compound & space group & functional & shear modulus [GPa] & Young's modulus [GPa] & experiment \\
\hline
Hf$_7$O$_{16}$Ti & No. 2 & r2SCAN & 97 & 251 & - \\
rock-salt ZrN & Fm-3m & r2SCAN & 158 & 396 & shear modulus 153 GPa (rock salt, average shear modulus), Young's modulus 510 GPa (fcc) \\